At the DFT (PBEsol) level, Au2AgZn in P4/mmm shows a lowest zone-centre optic mode frequency (negative when imaginary) of 66.72 cm⁻¹.